We ran rev-vdW-DF2 on a two-dimensional structure of BiSbSe2Te (R3m, no. 160) (layer count 2) and found that its EA is 5.02 eV.